DFT results

## BaSnF6 in R-3, #148
r²SCAN results
atomic volume: 14.6 A^3/atom

## Y2Ni2I in P6_3/mmc, #194
r2SCAN+rVV10 results
remark: the magnetic order is undecided
largest site-resolved magnetic moment: 0.11 μ_B
μ_0M: 0.02 T
absolute value of the spin polarization at E_F: 28 %
FM stabilisation energy against the most favourable competing order: 0.0 meV per magnetic atom

## RaBaNi2O6 in P-6m2, #187
r2SCAN+U results
density ρ: 7.03 g/cc
formation energy ΔE_cp relative to the most competing phases: 4 meV per atom

## RbGeI3 in R3c, #161, start: r²SCAN
GW (G0W0 from r2SCAN) results
calculated band gap E_g: 1.71 eV

## wurtzite ZnS
r²SCAN results
density ρ: 4.13 g/cc
formation energy ΔE_cp relative to the most competing phases: -597 meV per atom
cohesive energy: 3.19 eV/atom
observed: density = 4.09 g/cm³ (wurtzite 2H, X-ray density); ZnS (phase not stated): cohesive energy = 145.8 kcal/mol (atomization energy per formula unit)

## Li(H2S)(SH) in C2/m, #12
HSE06 results
calculated lowest direct bandgap: 5.11 eV

## Ga(NH3)F2 in P1, #1
HSE06 results
calculated band gap E_g: 5.02 eV

## ReTe2 in F-43m, #216
r2SCAN+rVV10 results
net magnetization: 0.00 Bohr magnetons per atom

## K3AgBr4 in Pm-3m
optB86b-vdW results
net magnetization: 0.00 Bohr magnetons per atom

## ZrTi2S6 in C2/m, #12
HSE06 results
calculated band gap E_g: 1.00 eV

## CaP4 in P2_1/c, #14
r²SCAN results
density ρ: 2.35 g/cc
cohesive energy: 3.72 eV/atom

## Zn2GeSe4 in P-42m
r2SCAN+rVV10 results
net magnetization: 0.00 Bohr magnetons per atom

## InAlSe3 in R3m
at 0 K, r2SCAN results
largest clamped electro-optic coefficient: 6.27 pm/V
largest product of refractive index cubed and clamped Pockels coefficient: 78.9 pm/V
largest clamped electro-optic figure of merit n³r/ε with ε along the field: 12.27 pm/V

## NaBi(CO3)2 in R-3, #148
HSE06, on the structure from r2SCAN, of the electrons alone, at long wavelengths results
birefringence Δn calculated with HSE06: 0.331
n (HSE06): 1.788

## Y2(CO3)2(SO4) in Fdd2, #43
r²SCAN results
density ρ: 3.66 g/cc
formation energy ΔE_cp relative to the most competing phases: 30 meV per atom
cohesive energy: 6.02 eV/atom

## CaBeB2O5 in I-4, #82
r²SCAN results
density ρ: 1.98 g/cc
formation energy ΔE_cp relative to the most competing phases: 249 meV per atom
cohesive energy: 6.30 eV/atom

## PbI2 in R3m, #160
r²SCAN results
high-frequency dielectric constant ε_∞ (r2SCAN): 5.60
observed: PbI2 (2H, P-3m1): electronic permittivity = 6.1 (in the basal plane)

## Ag2IF·H2O in P21
r2SCAN+D4 results
calculated lowest direct bandgap: 1.55 eV

## TiTeS in P3m1, #156
r2SCAN+D4 results
net magnetization: 0.00 Bohr magnetons per atom

## KCaIrH6 in F-43m, #216
r²SCAN results
E_form: -0.60 eV/atom

## Cs2NaAs7 in R3m
r2SCAN+rVV10 results
density ρ: 4.12 g/cc
formation energy ΔE_cp relative to the most competing phases: 60 meV per atom
cohesive energy: 2.81 eV/atom

## ZnIBr in I212121
DD-RSH-CAM with spin-orbit coupling results
calculated minimum direct energy gap less the fundamental gap with the dielectric-dependent range-separated hybrid DD-RSH-CAM: 0.00 eV

## Lu2RhSn6 in Cmmm, #65
r²SCAN results
maximum zone-center phonon frequency without the nonanalytic correction: 180 cm^-1
lowest optic-mode frequency ω_opt,min: 48 cm^-1
frequency of Lu vibrating in phase with its periodic images: 90 cm^-1

## AgZnVO4 in I-4
r²SCAN results
E_form: -1.78 eV/atom